First-principles data

| formula | space group | theory | result |
|---|---|---|---|
| Ni3IrB2 | C2/m | DFT-r2SCAN | second-order elastic constant C44 82.9 GPa; second-order elastic constant C55 70.7 GPa; second-order elastic constant C66 142 GPa; second-order elastic constant C15 -36.5 GPa; second-order elastic constant C25 -27.8 GPa; second-order elastic constant C35 46.1 GPa |
| Rb2Ni(SeO4)2·6H2O | P21/c | r2SCAN+U | second-order elastic constant C44 9.3 GPa; second-order elastic constant C55 14.8 GPa; second-order elastic constant C66 5.9 GPa; second-order elastic constant C15 -5.4 GPa; second-order elastic constant C25 1.3 GPa; second-order elastic constant C35 -1.7 GPa |
| double perovskite Ca2ScSbO6 | - | DFT-r2SCAN | second-order elastic constant C11 271 GPa; second-order elastic constant C12 118 GPa; second-order elastic constant C13 92.6 GPa; second-order elastic constant C22 297 GPa; second-order elastic constant C23 92.4 GPa; second-order elastic constant C33 297 GPa |
| Y3CoO6 | Cmc21 | r2SCAN+U | second-order elastic constant C44 55.9 GPa; second-order elastic constant C55 38.6 GPa; second-order elastic constant C66 40.3 GPa |
| NbCo2B4 | Immm | DFT-r2SCAN | second-order elastic constant C44 212 GPa; second-order elastic constant C55 206 GPa; second-order elastic constant C66 211 GPa |
| BaHo4Si5O17 | P21/m | DFT-r2SCAN | second-order elastic constant C11 198 GPa; second-order elastic constant C12 89.0 GPa; second-order elastic constant C13 93.2 GPa; second-order elastic constant C22 164 GPa; second-order elastic constant C23 74.9 GPa; second-order elastic constant C33 256 GPa |
| Ti3Ir2Au | P4/mmm | DFT-r2SCAN | second-order elastic constant C11 328 GPa; second-order elastic constant C12 100 GPa; second-order elastic constant C13 163 GPa; second-order elastic constant C33 263 GPa; second-order elastic constant C44 92.1 GPa; second-order elastic constant C66 62.8 GPa |
| FeCo4Ga | C2/m | DFT-r2SCAN | second-order elastic constant C44 144 GPa; second-order elastic constant C55 103 GPa; second-order elastic constant C66 151 GPa; second-order elastic constant C15 -46.6 GPa; second-order elastic constant C25 -1.0 GPa; second-order elastic constant C35 56.0 GPa |
| La3Co2Sn4 | C2/m | DFT-r2SCAN | second-order elastic constant C46 5.8 GPa |
| Sc8P3OS4 | R-3m | DFT-r2SCAN | second-order elastic constant C11 201 GPa; second-order elastic constant C12 55.6 GPa; second-order elastic constant C13 65.9 GPa; second-order elastic constant C33 183 GPa; second-order elastic constant C44 84.9 GPa; second-order elastic constant C14 -18.4 GPa |
| BaVF4 | Cmcm | r2SCAN+U | second-order elastic constant C44 14.0 GPa; second-order elastic constant C55 33.7 GPa; second-order elastic constant C66 10.3 GPa |
| Ta2FePtSn2 | I-42d | DFT-r2SCAN | second-order elastic constant C11 293 GPa; second-order elastic constant C12 131 GPa; second-order elastic constant C13 123 GPa; second-order elastic constant C33 295 GPa; second-order elastic constant C44 81.9 GPa; second-order elastic constant C66 75.0 GPa |